{"compound": "amorphous Al2O3 surface with an OH density of 7.2 nm⁻²", "system": "trimethylaluminium adsorbed on a full inhibitor layer of aniline (bound by aniline + OH* → C6H6N* + H2O; 4.5 per nm²), less one molecule per cell,, 1.11 nm² supercell", "method": "transition-state theory on rev-vdW-DF2//r2SCAN+rVV10", "remark": "not checked against measurements; one patch of a glass that a learned potential made; the slab has a lower form; with estimated vibrations", "Arrhenius desorption activation energy of the intact molecule at 250 °C [eV]": 0.73, "150 °C rate constant for desorption as the intact molecule, as log10(k/s⁻¹)": 7.1, "250 °C rate constant for desorption as the intact molecule, as log10(k/s⁻¹)": 8.8, "350 °C rate constant for desorption as the intact molecule, as log10(k/s⁻¹)": 9.9}